Computed values

At the WC level, CrRh3 (space group Pm-3m) shows a density of states within about 0.2 eV of the Fermi level of 0.987 states/eV per atom, a mean Fermi velocity of 4.658 10⁵ m/s, a spin polarisation near the Fermi level of 34.13 % and a largest spin moment on one atom of 1.959 μB. At the TM level, Zr3TiTa4Si4 (space group Amm2) (remark: doubtful: it includes the strain energy of another functional's geometry) shows a formation energy of -0.75 eV/atom. At the mBEEF level, LaPd4Ag2 (space group I4/mmm) (remark: doubtful: it includes the strain energy of another functional's geometry) shows a formation energy of -0.47 eV/atom. According to N12, In4GaN3As2 (space group R3m) has a density of states within about 0.2 eV of the Fermi level of 0.183 states/eV per atom. According to DFT-PBEsol, CaRuZn2 (space group P4/mmm) has a lowest optical phonon at the zone centre (negative if imaginary) of 141.8 cm⁻¹. At the DFT-HSE06 level, Ca3Sn2PbTe6 (space group C2/m) (under biaxial strain of +1% in the (001) plane, other dimensions fixed) shows a calculated smallest direct gap of 0.799 eV, an energy relative to the unstrained cell of 2.077 meV/atom and a mean in-plane stress, positive in tension of 0.989 GPa. According to vdW-DF-cx, Ir4In4AlB (space group C2/m) has a volume of 16.9 Å³/atom. According to PET-MAD-S 1.6 (machine-learned potential), Ag4SnSb (space group P4/mmm) has a volume of 20.3 Å³/atom. At the PBEsol+D3 level, Sn2Si2Ge3C (space group Cmm2) shows a formation energy of 0.32 eV/atom. According to PET-OMat-S (machine-learned potential), PdNi5 (space group P-6m2) has a shear modulus (Hill average) of 66.40 GPa, a Young's modulus (Hill average) of 178.6 GPa, an elastic constant C11 of 301.3 GPa, an elastic constant C12 of 153.0 GPa, an elastic constant C13 of 125.2 GPa and an elastic constant C33 of 321.0 GPa. At the optB86b-vdW level, La4Al3PtGe4 (space group C2) shows a calculated band gap of 0.00 eV. At the DFT-PBEsol level, Al3Ga5P3As4Sb (space group Pm) shows a hole mass (harmonic mean over directions) of 0.200 m_e, a shear modulus (Hill average) of 42.22 GPa, a Young's modulus (Hill average) of 106.0 GPa, a highest zone-centre vibration of the computed cell of 437.9 cm⁻¹, an energy of mixing from Ga8P3As4Sb and Al8P3As4Sb in the Pm structure of 8.487 meV/atom and a Poisson's ratio (Hill average) of 0.255.